According to PET-MAD-S 1.6 (machine-learned potential), Rb$_{2}$CdI$_{2}$Cl$_{2}$ (space group I4/mmm) (remark: doubtful: the cell and its end members may not have kept one structure) has a mixing enthalpy with respect to I4/mmm Rb$_{2}$CdCl$_{4}$ and I4/mmm Rb$_{2}$CdI$_{4}$ of -45.25 meV per atom.
At the r2SCAN level, a neutral La monovacancy (V$_{\mathrm{La}}$) in lanthanum tantalate (LaTaO$_{4}$) (space group C2/c) (24-atom cell, from the pure elements) (remark: doubtful: it includes the strain energy of another functional's geometry) shows a defect formation enthalpy ΔH$_{f}$ of 15.3 eV.
At the revTPSS level, a sheet of CdSnS2 (space group R3m) (1 layer) (remark: doubtful) shows an EA of 5.3 eV.
According to PBE, ZrVSi (space group P4/nmm) has a cell length a of 3.687 Å, a lattice parameter c of 7.237 Å, a mass per unit volume of 5.748 g/cc, an average nearest-neighbour interatomic distance of 2.617 Å and a minimum atomic pair distance r$_{min}$ of 2.559 Å. Measurements on it find a = 3.695, c = 7.212 Å (PbFCl type).
According to PBE, a (110) film of InAs (about 11 Å thick, with Sb for the outermost As) has a calculated band gap E$_{g}$ of 0.4 eV.
According to PBE0@PBE, the (001) surface of GeSiO4 (space group P21/c) (7.0 Å film) has a calculated minimum vertical band gap of 5.610 eV.
At the SevenNet-0 (machine-learned potential) level, Ba-site Sr (Sr$_{\mathrm{Ba}}$) in CaC2-type barium peroxide (1 in 8) shows a ΔE$_{sub}$ of 0.2 eV.
At the PBE+D3(BJ) level, an isolated sheet of BiSbSe$_{2}$Te (space group C2/m) (2 layers) shows an ionization potential of 5.3 eV.
According to PBEsol, the (11$\bar{2}$0) facet of ordered ZnSe$_{0.5}$Te$_{0.5}$ (space group R3m) (6.2 Å film) has an EA of 3.8 eV.
At the PBE level, Mo-site W (W$_{\mathrm{Mo}}$) in MoNbSe$_{4}$ (space group P$\bar{6}$m2) (1 in 4) (remark: doubtful: it includes the strain energy of another functional's geometry) shows a ΔE$_{sub}$ of 0.3 eV.
According to PBE, N-site O (O$_{\mathrm{N}}$) (site 2 of 6) in InGa$_{2}$N$_{3}$ (space group P3m1) (1 in 18) has a calculated HOMO-LUMO energy gap ΔE$_{HL}$ of 0.000 eV.
According to PBEsol, Ti-site Fe (Fe$_{\mathrm{Ti}}$) in rhombohedral barium titanate (space group R3m) (1 in 7) has a cell length a of 5.592 Å, a lattice parameter c of 6.856 Å, a mean distance between the dopant and its 6 nearest neighbours of 1.932 Å and an atomic volume change ΔΩ/Ω$_{0}$ of -2.465 %.
According to r2SCAN, the (110) surface of WMoN (space group I41md) (4.5 Å film) has a vacuum work function of 4.2 eV.
According to PET-MAD-S 1.6 (machine-learned potential), the (010) surface of GaAl3PSb3 (space group Cm) (10.6 Å film) has a γ$_{surf}$ of 0.6 J m-2.
At the r2SCAN+D3(BJ) level, N-site C (C$_{\mathrm{N}}$) (site 5 of 6) in ordered Ga$_{0.5}$Al$_{0.5}$N (space group P3m1) (16.7% C) (remark: doubtful) shows a total magnetization of the cell of 0.235 μB and a largest local magnetic moment (spin contribution) of 0.076 μB.
According to PET-OMat-S+D3(BJ) (machine-learned potential), the (001) surface of ZrTiO4 (space group P2/c) (10.3 Å film) has a γ$_{surf}$ of 1.2 J m-2.
According to PET-OMAD-S+D3(BJ) (machine-learned potential), Cu$_{2}$ZnSnSeS$_{3}$ (space group P1) has an E$_{f}$ of -0.5 eV per atom.
According to PET-MAD-S 1.6 (machine-learned potential), a neutral Pd-on-Sn antisite in La2Pd2ZnSn (space group Pc) (24-atom cell, from the pure elements) (remark: doubtful: it relaxed to a cell whose proportions differ from the given one's by over 8%) has a defect formation enthalpy ΔH$_{f}$ of 0.3 eV.
According to PBE, a neutral F monovacancy (V$_{\mathrm{F}}$) (next to 9 F and 3 Lu) in lutetium fluoride (LuF$_{3}$) (space group P$\bar{3}$c1) (24-atom cell) has a total magnetization of the cell of 1 μB and a largest local magnetic moment (spin contribution) of 0.176 μB.
According to PBEsol, the (11$\bar{2}$0) facet of CaCdZnSb$_{2}$ (space group P3m1) (6.8 Å film) has a γ$_{surf}$ of 0.6 J m-2.
According to PBEsol, a (001) film of Fe4Ni (about 7 Å thick) has a magnetic moment of 2.4 Bohr magnetons per atom.
According to HSE06, ordered In$_{0.5}$Al$_{0.5}$N (space group P3m1) has a calculated largest gap near E$_{F}$ of 2.096 eV and a calculated HOMO-LUMO energy gap ΔE$_{HL}$ of 2.096 eV. In experiments on In0.5Al0.5N (alloy, wurtzite, P63mc), the optical gap is 2.56 eV (film, sputtered on sapphire, degenerate n-type 10^20-10^21 cm-3, Burstein-Moss shifted).
According to PBEsol, the (11-20) surface of NiMoP2 (space group P63/mmc) (5.0 Å film) has a vacuum work function of 4.9 eV.
According to PBEsol, a (10$\bar{1}$0)-oriented slab of CrFe$_{2}$ (about 10 Å thick ({211} on the underlying cubic axes), with Ni for the outermost Fe) has a magnetic moment of 0.8 Bohr magnetons per atom.
According to r2SCAN, the (110) facet of Ti$_{2}$ZrCN$_{2}$ (space group I4mm) (8.7 Å film) has a vacuum work function of 2.8 eV.
At the MACE-MPA-0 (machine-learned potential) level, VMoPt$_{4}$ (space group C2/m) shows an atomic volume of 15 Å³/atom.
At the PBE level, ordered Hf$_{0.5}$Ti$_{0.5}$O$_{2}$ (space group Pc) shows an atomic volume of 11 Å³/atom.
At the LDA level, FeNiB$_{2}$ (space group Amm2) shows a magnetic moment of 0.1 Bohr magnetons per atom.
At the vdW-DF2 level, the (100) surface of GaAl4Sb5 (space group Imm2) (6.5 Å film) shows an EA of 4.6 eV.
According to PBEsol, a neutral Ti monovacancy (V$_{\mathrm{Ti}}$) (site 3 of 3) in Ti$_{3}$Hf$_{2}$C$_{2}$N$_{3}$ (space group R3m) (40-atom cell) has an average outward breathing displacement of the defect's nearest neighbours of 0.076 Å and a largest displacement of a host atom of 0.093 Å.
At the PBE+D3 level, an isolated sheet of AuAlSe$_{2}$ (space group Pmn2$_{1}$) (2 layers) shows an EA of 4.3 eV.
According to vdW-DF-cx, ordered W$_{0.75}$Mo$_{0.25}$Se$_{2}$ (space group P$\bar{6}$m2) has a calculated largest gap near E$_{F}$ of 0.947 eV and a calculated HOMO-LUMO energy gap ΔE$_{HL}$ of 0.947 eV.